CrB-type MnB, (100) facet, 8.7 Å thick film by SOGGA → electron work function 4.3 eV
LaRh6Si3Sb (P-6m2), Al substituting for Si, 1 in 9 by DFT-PBEsol → D(E) averaged from about 0.4 eV below to about 0.4 eV above E_F 0.409 states/eV per atom
RhGeTe (Pbca, orthorhombic), (100) facet, 9.5 Å thick film by DFT-r2SCAN → mean distance to the closest neighbouring atom 2.464 Å, slab thickness d between the centres of the outermost atoms 8.194 Å, minimum interatomic distance 2.328 Å
Hf3Ge2 (P4/mbm, tetragonal), Mn_Hf center (6-fold site), substituted fraction x = 1/18 by DFT-PBEsol → D(E) averaged from about 0.4 eV below to about 0.4 eV above E_F 0.638 states/eV per atom, spin polarisation near the Fermi level 0.33 %, net magnetic moment of the simulation cell (spin only) 1.863 μ_B, maximum atom-resolved spin moment 2.780 μ_B
SnGeTe2S2 (C2, monoclinic) by DFT-r2SCAN → atomic volume 33 Å³ per atom
ErRb3P2O8 (P-3m1, trigonal) by PBEsol+U → maximum atom-resolved spin moment 2.951 μ_B
ordered Ga0.25Al0.75Sb (Pmm2, orthorhombic) by r²SCAN+D3(BJ)-ATM → calculated largest energy gap near the Fermi level 1.099 eV, calculated E_LUMO − E_HOMO 1.099 eV
CaYZn4 (Immm) by DFT (LDA) (remark: doubtful: it includes the strain energy of another functional's geometry) → formation enthalpy -0.3 eV/atom
AlSc3As4S16 (I-4, tetragonal) by DFT-HSE06 (remark: doubtful: the cell and its end members may not have kept one structure) → energy relative to the composition-weighted average of ScAsS4 and AlAsS4 in their I-4 forms 1.929 meV/atom
AgBaSF (P4/nmm, tetragonal), As_S center, substituted fraction x = 1/8 by DFT-PBEsol (remark: doubtful) → net magnetic moment of the simulation cell (spin only) 0.333 μ_B, maximum atom-resolved spin moment 0.085 μ_B
VOF3 (P21/c, monoclinic), two-dimensional (2D) nanosheet, number of layers: 2 by r²SCAN+D3(BJ) → electron affinity (EA) 6.4 eV
GaMnGe (P4/nmm, tetragonal), As_Ge center, substituted fraction x = 1/8 by DFT-HSE06 → energy of substitution -0.2 eV
MoW2ZrN2 (P4mm, tetragonal), (110) facet, 4.3 Å thick film by DFT-r2SCAN → calculated electronic band gap 0.0 eV
Al2ZnBa (R-3m, rhombohedral), (11-20) facet, 6.5 Å thick film by DFT-HSE06 → calculated electronic band gap 0.0 eV
Pb4Th5 (P63/mcm, hexagonal), Sn_Pb center (8-fold site), substituted fraction x = 1/16 by SCAN+rVV10 → D(E) averaged from about 0.4 eV below to about 0.4 eV above E_F 0.781 states/eV per atom
A15 Mo3Ge, Co_Ge center, substituted fraction x = 1/8 by DFT-r2SCAN → energy of substitution 1.1 eV
ZnPtSc (Cmcm, orthorhombic), neutral V_Zn center, 36-atom supercell, referenced to the pure elements by DFT-r2SCAN → energy of formation 1.5 eV
ZnBa2 (I4/mcm, tetragonal), (101) facet, 11.0 Å thick film by DFT-r2SCAN → mean distance to the closest neighbouring atom 3.257 Å, slab thickness d between the centres of the outermost atoms 9.169 Å, minimum interatomic distance 3.024 Å
MoWS3Se (Cm, monoclinic), two-dimensional (2D) nanosheet, number of layers: 2 by r²SCAN+D3(BJ) → mean distance to the closest neighbouring atom 2.421 Å, vertical height h between the lowest and highest atoms 9.582 Å, average layer-to-layer distance 6.315 Å
Al3W2Ge (Amm2, orthorhombic) by DFT-PBEsol → D(E) averaged from about 0.4 eV below to about 0.4 eV above E_F 0.672 states/eV per atom, highest Γ-point phonon frequency of the simulation cell 351.5 cm^-1
Tl2ScCsCl6 (R3, rhombohedral), neutral V_Cl center (site 2 of 2), supercell of 30 atoms by DFT-HSE06 → net magnetic moment of the simulation cell (spin only) 1 μ_B
Co2Y5Si (Fmmm, orthorhombic) by DFT-PBEsol → cell parameter a 10.35 Å, b lattice parameter 10.36 Å, lattice parameter c 13.16 Å
Zr2NbSb (P4/mmm) by N12 → atomic volume 20 Å³ per atom
RbCu2Br3 (Cmcm), neutral Br vacancy (5-fold site), 24-atom cell, from the pure elements by DFT-HSE06 (remark: doubtful: it includes the strain energy of another functional's geometry) → energy of formation 3.4 eV
Y2IrIn (P4/mmm), (110) surface, 12.1 Å film by DFT-HSE06 (remark: doubtful) → D(E) averaged from about 0.2 eV below to about 0.2 eV above E_F 0.486 states/eV per atom
V2MnBaK2O8 (P-3m1, trigonal), neutral v_K center, supercell of 28 atoms by LDA+U → net magnetic moment of the simulation cell (spin only) 9 μ_B, maximum atom-resolved spin moment 4.577 μ_B
Nb5SiAs2 (I4/mcm, tetragonal), (100) facet, 10.0 Å thick film by TM (remark: doubtful: it includes the strain energy of another functional's geometry) → surface energy γ 2.3 J m-2
Rh2AsBi (P21/c), neutral As vacancy, 32-atom cell, from the pure elements by DFT-PBEsol → energy of formation 2.7 eV
ZrNi4Ag (F-43m) by DFT-PBEsol → D(E) averaged from about 0.4 eV below to about 0.4 eV above E_F 0.762 states/eV per atom
InSc2YN (P4/mmm, tetragonal), neutral H_i center, supercell of 30 atoms by DFT-r2SCAN → maximum host-atom displacement 0.184 Å
Zn3Pt2Sr (P6/mmm, hexagonal) by r²SCAN+D3(BJ) → D(E) averaged from about 0.4 eV below to about 0.4 eV above E_F 0.357 states/eV per atom
In4P2AsSb (I-42m, tetragonal), Si_As center, substituted fraction x = 1/4 by DFT-HSE06 → calculated largest energy gap near the Fermi level 0.413 eV, calculated E_LUMO − E_HOMO 0.000 eV